Zr3AlC2 MAX phase (P63/mmc), O substituting for C, 25% O | r²SCAN-L | average DOS within approximately ±0.4 eV of the Fermi level 0.367 states/eV per atom
monoclinic Ba$_{2}$YS$_{3}$ (C2/m, No. 12), (010) facet, t$_{film}$ = 18.9 Å | SG4 | work function φ 2.41 eV
HfCoAl2, (001) film, about 13 Å thick (on the ordered crystal's own axes), with Sn for the outermost Al | PBEsol | mean NN distance 2.494 Å | distance between the outermost atomic planes 12.90 Å | separation between a replacement atom and the closest atom in the rest of the thin film 2.613 Å
orthorhombic V$_{5}$Ru$_{6}$Si (Cmmm, No. 65) | r²SCAN | formation energy -0.42 eV atom⁻¹
trigonal Sc$_{6}$PtSn$_{2}$ (P31m, No. 157), substitutional Cd on the Sn site (Cd$_\text{Sn}$), substitution level 1/12 | r²SCAN | average DOS within approximately ±0.4 eV of the Fermi level 1.131 states/eV per atom
monoclinic ThPo$_{2}$Br$_{2}$ (C2/m, No. 12), (001) facet, t$_{film}$ = 13.5 Å | PBEsol | ionization energy 4.89 eV
trigonal Ru$_{2}$Co$_{3}$ (P3m1, No. 156) | LDA | average DOS within approximately ±0.4 eV of the Fermi level 1.148 states/eV per atom | electron spin polarization in an energy window around E$_{F}$ -13.42 % | maximum local spin moment 1.622 Bohr magnetons
wurtzite-derived Zn$_{2}$PN$_{3}$, substitutional Sn on the Zn site (Sn$_\text{Zn}$), substitution level 1/12 | TM (remark: doubtful: it includes the strain energy of another functional's geometry) | substitution energy E$_{sub}$ 3.16 eV